DFT results

We ran HSE06 on a (11-20)-oriented surface of YScAlN3 in P3m1 (6.4 Å slab) and found that its E_vac − E_CBM is 1.72 eV.